DFT results

## Zr2Nb3N5 (space group R-3m), on the lattice of Ru2Nb3N5
DFT (PBEsol) results
D(E) averaged from about 0.2 eV below to about 0.2 eV above E_F: 0.386 states/eV per atom

## selenium (Se) (space group Pmma)
r2SCAN+D4 results
D(E) averaged from about 0.2 eV below to about 0.2 eV above E_F: 0.453 states/eV per atom